Calculated properties

crystal & case & functional & remark & result \\
\hline
C_O + H near the interface of amorphous SiO$_2$ on amorphous InGaZnO$_4$ & a-InGaZnO$_4$ side of interface 2, d = 2.2 Å & HISS & one site in one model; shallow levels aren't counted; the passivant doesn't stay bonded at the defect; includes a wider rearrangement of the stack & most stable defect charge state with the Fermi energy at the amorphous InGaZnO$_4$ valence-band edge 7 e; stable charge q with the Fermi energy at the amorphous InGaZnO$_4$ conduction-band edge -1 e \\
V_O + NH complex near the a-Al$_2$O$_3$/a-InGaZnO$_4$ interface & a-InGaZnO$_4$ side of interface 1, d = 0.2 Å & HISS & one site in one model; shallow levels aren't counted; the passivant doesn't stay bonded at the defect; the defect moves or rebonds away from this site; includes a wider rearrangement of the stack; a more oxidized form may be more stable & most stable defect charge state with the Fermi energy at the amorphous InGaZnO$_4$ valence-band edge 6 e \\